Calculated properties

- amorphous In-Zn mixed oxide with a molar In-to-Zn ratio of 2:1, 48 In atoms, quenched structure 6, no defects: LAK on r2SCAN geometries (remark: such values missed their lab check, which had only other elements; a learned potential made the glass) mean size of the quadrupole coupling C_Q of ¹¹⁵In (over all) 183 MHz, mean size of the quadrupole coupling C_Q of ¹¹⁵In (over the 18 bonded to 5 O) 169 MHz, mean size of the quadrupole coupling C_Q of ¹¹⁵In (over the 28 bonded to 6 O) 193 MHz
- In-Ga-Zn oxide (amorphous, 1:4:1 metal atomic ratio), 12 In atoms, quenched structure 5, no defects: r2SCAN with semicore states (remark: such values missed their lab check, which had only other elements; a learned potential made the glass) mean size of the quadrupole coupling C_Q of ¹¹⁵In (over all) 245 MHz, mean size of the quadrupole coupling C_Q of ¹¹⁵In (over the 7 bonded to 5 O) 279 MHz, mean size of the quadrupole coupling C_Q of ¹¹⁵In (over the 4 bonded to 6 O) 202 MHz
- amorphous In-Ga mixed oxide with a molar In-to-Ga ratio of 1:1, 36 In atoms, quenched structure 8, no defects: LAK on r2SCAN geometries (remark: such values missed their lab check, which had only other elements; a learned potential made the glass) mean size of the quadrupole coupling C_Q of ¹¹⁵In (over all) 226 MHz, mean size of the quadrupole coupling C_Q of ¹¹⁵In (over the 17 bonded to 5 O) 237 MHz, mean size of the quadrupole coupling C_Q of ¹¹⁵In (over the 18 bonded to 6 O) 220 MHz